{"formula": "Zr2TiZn", "sg": "No. 123", "xc": "HSE", "formation energy [eV atom⁻¹]": -0.10}
{"formula": "Ga3Al2BP6", "sg": "No. 156", "xc": "LDA", "formation energy [eV atom⁻¹]": -0.33}
{"formula": "TiSiC2", "sg": "No. 186", "xc": "LDA", "remark": "doubtful: it includes the strain energy of another functional's geometry", "formation energy [eV atom⁻¹]": -0.08}
{"formula": "Mg3ZnCd2Cl6", "sg": "No. 12", "xc": "LAK", "remark": "doubtful: it includes the strain energy of another functional's geometry", "formation energy [eV atom⁻¹]": -1.52}